crystal & system & functional & remark & result \\
\hline
indium gallium oxide (amorphous, 1 In per 5 Ga) & Ga atom (bonded to 4 O; to 5 O without the defect; 2.16 Å from the defect) at an O vacancy (charge 0; the missing O was bonded to 3 Ga; nearest metals Ga at 1.9 Å, Ga at 2.2 Å, Ga at 2.4 Å, Ga at 2.6 Å and Ga at 3.9 Å) & LAK on r²SCAN geometries & such values missed their lab check; a learned potential made the glass & nuclear quadrupole coupling constant C_Q of ⁷¹Ga -14.5 MHz \\
amorphous Ga-Zn oxide (Ga:Zn = 5:1) & Ga atom (bonded to 5 O; to 4 O without the defect; 2.52 Å from the defect) at interstitial H (charge -1; as a hydroxyl; nearest metals Ga at 2.5 Å, Ga at 2.5 Å, Ga at 2.5 Å, Zn at 2.6 Å and Ga at 3.2 Å) & LAK on r²SCAN geometries & such values missed their lab check; a learned potential made the glass; metals trap two of the electrons & nuclear quadrupole coupling constant C_Q of ⁷¹Ga 19.0 MHz \\
amorphous Ga-Zn oxide (Ga:Zn = 2:1) & Ga atom (bonded to 4 O; 2.34 Å from the defect) at interstitial H (charge -1; as H on metal; nearest metals Ga at 1.6 Å, Zn at 2.1 Å, Ga at 2.3 Å, Ga at 2.9 Å and Ga at 3.1 Å) & HSE06 on r²SCAN geometries & such values missed their lab check; a learned potential made the glass; usually not the lowest form at this charge; includes a lasting rearrangement of the glass & nuclear quadrupole coupling constant C_Q of ⁷¹Ga 23.8 MHz \\
amorphous-phase Ga2O3 & Ga atom (bonded to 4 O at 1.82 to 1.89 Å) (the 2nd highest in coupling of 4 such), defect-free, quenched sample 8 & r2SCAN & such values missed their lab check; a learned potential made the glass; the sign means little, as η is near 1 & nuclear quadrupole coupling constant C_Q of ⁷¹Ga 18.1 MHz; asymmetry ηQ of the quadrupole coupling tensor 0.99 \\
amorphous oxide with a metal composition of In:Ga:Zn = 1:4:1 & Ga atom (bonded to 4 O; 3.48 Å from the defect) at interstitial H (charge +1; as a hydroxyl; nearest metals Ga at 2.4 Å, Zn at 2.5 Å, Ga at 3.1 Å, Ga at 3.2 Å and Ga at 3.3 Å) & LAK on r²SCAN geometries & such values missed their lab check; a learned potential made the glass; includes a lasting rearrangement of the glass & nuclear quadrupole coupling constant C_Q of ⁷¹Ga 22.4 MHz \\
amorphous In-Ga oxide (In:Ga = 1:2) & Ga atom (with a share of the trapped electrons; neighbours O at 1.78, 1.93 and 1.94 Å; nearest metal Ga at 2.39 Å; 2.5 Å from the defect) at an O vacancy holding one H (charge -1; as H on metal; the missing O was bonded to 3 Ga; nearest metals Ga at 1.9 Å, Ga at 2.2 Å, Ga at 2.5 Å, Ga at 2.5 Å and Ga at 2.9 Å) & r2SCAN & such values missed their lab check; a learned potential made the glass; metals trap two of the electrons, and in HSE06 such forms are almost never as stable as charge +1; includes a lasting rearrangement of the glass & nuclear quadrupole coupling constant C_Q of ⁷¹Ga -27.8 MHz; asymmetry ηQ of the quadrupole coupling tensor 0.08 \\
amorphous oxide with a metal composition of In:Ga:Zn = 2:3:1 & Ga atom (bonded to 4 O; to 5 O without the defect; 2.40 Å from the defect) at an O vacancy (charge +2; the missing O was bonded to 1 In and 2 Ga; nearest metals Ga at 2.4 Å, In at 2.5 Å, Ga at 3.4 Å, In at 3.4 Å and Ga at 3.4 Å) & HSE06 on r²SCAN geometries & such values missed their lab check; a learned potential made the glass; includes a lasting rearrangement of the glass & nuclear quadrupole coupling constant C_Q of ⁷¹Ga 21.4 MHz \\